First-principles data

## tetradymite-type Sb$_{2}$SeTe$_{2}$ in No. 166, -1% isotropic strain within the (11$\bar{2}$0) plane
r²SCAN+D3(BJ) results
strain energy: 1.423 meV per atom
mean biaxial stress (tension positive): -0.735 GPa

## monoclinic La$_{4}$CuO$_{7}$ in No. 12, +0.8% [100] uniaxial strain
MACE-MPA-0 (machine-learned potential) results
strain energy: 0.369 meV per atom
axial stress under uniaxial loading (tensile positive): 0.953 GPa

## cadmoselite (CdSe), +2.4% [1$\bar{1}$00] uniaxial strain
MACE-MPA-0+D3(BJ) (machine-learned potential) results
strain energy: 1.724 meV per atom
axial stress under uniaxial loading (tensile positive): 0.820 GPa

## hexagonal Cu$_{3}$Sn in No. 194, +1.2% isotropic strain within the (11$\bar{2}$0) plane
DFT-r2SCAN results
strain energy: 1.564 meV per atom
mean biaxial stress (tension positive): 1.616 GPa

## orthorhombic WTiIr$_{2}$O$_{8}$ in No. 35, (100) plane strained biaxially by +1%, remaining dimensions unchanged
PET-OMat-S (machine-learned potential) results
strain energy: 3.777 meV per atom
mean biaxial stress (tension positive): 5.231 GPa

## rhombohedral CuGaSi$_{2}$O$_{6}$ in No. 146, +1% isotropic strain within the (0001) plane
DFT-r2SCAN results
strain energy: 2.810 meV per atom
mean biaxial stress (tension positive): 5.381 GPa

## Ag3InSnBi in R3, +3% shear strain between [0001] and [1-100]
DFT-r2SCAN results
remark: doubtful: the cells may differ in a second way, such as a distortion that only some of them made, so their differences needn't come from the stated change
strain energy: -0.644 meV per atom
shear stress σ$_{s}$: -0.018 GPa

## monoclinic Ti$_{2}$CdI$_{4}$ in No. 12, +0.8% isotropic strain within the (001) plane
DFT-PBEsol results
strain energy: 0.162 meV per atom
mean biaxial stress (tension positive): 0.331 GPa

## InBi in P4/nmm, +1% uniaxial strain along [110]
DFT-r2SCAN results
strain energy: 0.367 meV per atom
axial stress under uniaxial loading (tensile positive): 0.340 GPa

## LiS in P63/mmc, +4.5% biaxial strain in the (0001) plane, other dimensions held
PET-OMat-S (machine-learned potential) results
strain energy: 17.45 meV per atom
mean biaxial stress (tension positive): 3.555 GPa

## B2 AgSc in Pm-3m, +1% biaxial strain in the (001) plane, other dimensions held
PET-OMat-S (machine-learned potential) results
strain energy: 1.966 meV per atom
mean biaxial stress (tension positive): 1.518 GPa

## Bi12HfO20 in I23, +3.6% biaxial strain in the (001) plane
PET-OMAD-S (machine-learned potential) results
strain energy: 15.53 meV per atom
mean biaxial stress (tension positive): 3.930 GPa

## hexagonal CaRh$_{3}$Ge$_{2}$ in No. 191, -3% [0001] uniaxial strain
DFT-PBEsol results
remark: doubtful
strain energy: 11.81 meV per atom

## monoclinic PdTeI$_{2}$ in No. 11, under +2.25% shear between [100] and [010]
r²SCAN+D3(BJ) results
strain energy: 0.760 meV per atom
shear stress σ$_{s}$: 0.359 GPa

## monoclinic Sr$_{2}$CaGa$_{2}$As$_{4}$ in No. 12, -3.6% isotropic strain within the (001) plane
MACE-MPA-0 (machine-learned potential) results
strain energy: 19.16 meV per atom
mean biaxial stress (tension positive): -3.489 GPa

## tetragonal Mo$_{2}$B, -0.5% isotropic strain within the (001) plane
PET-OMat-S (machine-learned potential) results
strain energy: 0.734 meV per atom
mean biaxial stress (tension positive): -1.988 GPa